Calculated properties

TaW (P4/nmm); r2SCAN; ħω of the lowest plasmon 22.92 eV; hyperbolic bandwidth 0.00 eV
chalcopyrite CuAlS2, r2SCAN-optimized structure; G0W0 from PBE; computed Eg (direct) 3.23 eV [experiment: band gap = 3.46 eV (chalcopyrite)]
zinc-blende GaSb (F-43m), interstitial Ni; HSE06 (remark: further charges may be stable); ZPL of the conduction-band-to-defect transition (initial charge state +1) 0.58 eV; lattice relaxation energy for electron capture by the +1 charge state 0.14 eV; average phonon energy ⟨ħω⟩ for electron trapping at a defect of charge +1 21 meV; peak emission energy Eem for electron capture at charge +1 (if radiative) 0.44 eV; free-to-bound emission linewidth at 300 K (electron capture in charge state +1) 0.20 eV
RbAg2MnCl8 (P-1); r2SCAN+U+rVV10 shifted to the HSE06 gap; direct absorption coefficient at 589 nm 3.3 per μm
ZrAsO4 (Cm); r2SCAN; root-mean-square displacement of Zr along one axis at 298 K 0.072 angstrom; root-mean-square displacement of As along one axis at 298 K 0.074 angstrom; root-mean-square displacement of O along one axis at 298 K 0.105 angstrom
Ti2O(PO4)2 (P-1), substitutional Nb impurity at the Ti site, 2i site at (0.28, 0.77, 0.15), under the growth conditions most favorable for the defect; r2SCAN with HSE06 band edges (remark: further charges may be stable); E_form (EF at midgap) -0.78 eV
MgCrV(PO4)2F2 (P1); r2SCAN with spin–orbit coupling; magnetocrystalline anisotropy constant 0.062 MJ/m³; magnetocrystalline energy 0.034 meV per magnetic atom
Zr3Co2NiAl3 (P-62m); r2SCAN with spin–orbit coupling; magnetocrystalline anisotropy constant -0.12 MJ/m³; magnetocrystalline energy -0.051 meV per magnetic atom
MgPt2Ag (I4/mmm); r2SCAN; electric field gradient Vzz at Pt 14.4 ×10²¹ V/m²; (Vxx − Vyy)/Vzz at the Pt site 0.00
Fe5Rh (C2/m); r2SCAN with spin–orbit coupling; magnetocrystalline anisotropy constant 0.078 MJ/m³; magnetocrystalline energy 0.0072 meV per magnetic atom; μ₀H_a 0.084 T; upper limit of the energy product 151 kJ/m³
Ba2Ag3AuZn4 (P-4m2), 197Au Mössbauer spectrum; r2SCAN; Au quadrupole splitting 2.60 mm/s; electric field gradient Vzz at Au 24.5 ×10²¹ V/m²; (Vxx − Vyy)/Vzz at the Au site 0.00
spinel FeCr2S4; r2SCAN; average Bader volume of Fe 13.2 Å^3; average Bader volume of Cr 9.6 Å^3; average Bader volume of S 22.9 Å^3
Th2CH (P3m1); r2SCAN; E_f -0.49 eV per atom
rhombohedral GeSb2Te4(0001)/orthorhombic NaAlF4(010) heterointerface; r2SCAN+rVV10 with HSE06 band edges (remark: this method missed its lab check); CBO (GeSb2Te4 − NaAlF4) -3.69 eV
CuCrO2 (R-3m); r2SCAN with spin–orbit coupling; orbital moment per Cr atom for M ∥ [0.18 0.36 1] -0.022 Bohr magnetons
CHN5O3 (Cc); r2SCAN+rVV10; RMS atomic displacement (N, a axis, 298 K) 0.136 angstrom; rms displacement of N along the b axis at 298 K 0.137 angstrom; rms displacement of N along c at 298 K 0.138 angstrom; RMS atomic displacement (O, a axis, 298 K) 0.147 angstrom; rms displacement of O along the b axis at 298 K 0.166 angstrom; rms displacement of O along c at 298 K 0.171 angstrom
Sb2Se2S (R-3m), p-type conduction; HSE06 with spin–orbit coupling; Seebeck coefficient (1e+21 cm⁻³ doping, 300 K) 44 μV/K
Sc2Fe2CP2 (C2/m); r2SCAN with spin–orbit coupling; orbital moment per Fe atom for M ∥ [1 0.93 0.06] 0.027 Bohr magnetons; orbital moment per Fe atom for M ∥ [−0.18 1 −0.16] 0.016 Bohr magnetons
P63/mmc BaAgSb(0001) on P-3m1 BaMg2Bi2(0001); r2SCAN+rVV10 with HSE06 band edges (remark: this method missed its lab check); VBO (BaAgSb − BaMg2Bi2) 0.03 eV
Bi2MgTiO6 (R3); r2SCAN; rms displacement of Bi along c at 298 K 0.076 angstrom; r.m.s. amplitude of thermal vibration of Bi transverse to the c-axis at T = 298 K 0.092 angstrom; rms displacement of Mg along c at 298 K 0.079 angstrom; r.m.s. amplitude of thermal vibration of Mg transverse to the c-axis at T = 298 K 0.079 angstrom; rms displacement of Ti along c at 298 K 0.071 angstrom; r.m.s. amplitude of thermal vibration of Ti transverse to the c-axis at T = 298 K 0.076 angstrom
AgIn3As2S2 (P-4m2); HSE06 with spin–orbit coupling; electrical conductivity per relaxation time σ/τ of the undoped material at 600 K 0.0052 ×10¹⁸ per Ω m s; electrical conductivity per relaxation time σ/τ of the undoped material at 900 K 0.089 ×10¹⁸ per Ω m s
stannite Cu2ZnGeS4 (I-42m), substitutional Al impurity at the Ge site; HSE06; (0/-) thermodynamic transition level above the valence band edge 0.09 eV; (0/-) thermodynamic transition level below the conduction band edge 1.55 eV
ZrPtAl2 (Cmcm); r2SCAN; electric field gradient Vzz at Pt 18.6 ×10²¹ V/m²; (Vxx − Vyy)/Vzz at the Pt site 0.18
Sr3Au2Al3 (Cmcm), 197Au Mössbauer spectrum; r2SCAN; Au quadrupole splitting 2.03 mm/s; electric field gradient Vzz at Au 18.8 ×10²¹ V/m²; (Vxx − Vyy)/Vzz at the Au site 0.32